First-principles data

compound & symmetry & case & theory & result \\
\hline
MnIrO4 & P2/m & under biaxial strain of -2% in the (100) plane & LDA & density of states within about 0.2 eV of the Fermi level 0.533 states/eV per atom; spin polarisation near the Fermi level 39.04 %; largest spin moment on one atom 2.599 μB \\
Ta6Mo & I4/mmm & pressure: 1.5 GPa & PBEsol & density of states within about 0.2 eV of the Fermi level 1.151 states/eV per atom \\
TiMo2Al2 & P4/mbm & - & r2SCAN & density of states within about 0.2 eV of the Fermi level 0.317 states/eV per atom; shear modulus (Hill average) 114.6 GPa; Young's modulus (Hill average) 282.6 GPa; elastic constant C11 307.4 GPa; elastic constant C12 113.4 GPa; elastic constant C13 107.6 GPa \\
Ti2TaSi3 & Cmmm & - & PBEsol & density of states within about 0.2 eV of the Fermi level 0.647 states/eV per atom \\
LaZn3Al & I4mm & ε_[110] = +1.6%, uniaxial & PBEsol & density of states within about 0.2 eV of the Fermi level 0.443 states/eV per atom; energy relative to the unstrained cell 1.339 meV/atom; uniaxial stress, positive in tension 1.446 GPa \\
FePd2Ni & P2/m & pressure: 12 GPa & vdW-DF-C09 & density of states within about 0.2 eV of the Fermi level 0.941 states/eV per atom; mean Fermi velocity 3.075 10⁵ m/s; spin polarisation near the Fermi level -69.63 %; largest spin moment on one atom 2.918 μB \\
Ti4N3SO & Cm & +1.6% biaxial strain in (001), no Poisson relaxation & PBEsol & density of states within about 0.2 eV of the Fermi level 0.417 states/eV per atom; energy relative to the unstrained cell 7.342 meV/atom; mean in-plane stress, positive in tension 6.398 GPa \\
Ga2STe2 & R-3m & on the lattice of Sb2STe2 & r2SCAN & density of states within about 0.2 eV of the Fermi level 0.423 states/eV per atom \\
HfTiNbSn & P4mm & under biaxial strain of -1.6% in the (001) plane & PBEsol+SOC & density of states within about 0.2 eV of the Fermi level 0.707 states/eV per atom; mean Fermi velocity 3.863 10⁵ m/s; energy relative to the unstrained cell 6.441 meV/atom; mean in-plane stress, positive in tension -3.287 GPa \\
Ta3Ir2 & P4/mmm & - & LDA & density of states within about 0.2 eV of the Fermi level 0.846 states/eV per atom \\
Ca2PdAu3In2 & P3m1 & +2% biaxial strain in (0001), no Poisson relaxation & HSE06 & density of states within about 0.2 eV of the Fermi level 0.374 states/eV per atom \\
HfNbPtS6 & P3m1 & -4.5% biaxial strain in the (0001) plane, other dimensions held & rev-vdW-DF2 & density of states within about 0.2 eV of the Fermi level 0.269 states/eV per atom; energy relative to the unstrained cell 54.70 meV/atom; mean in-plane stress, positive in tension -10.39 GPa \\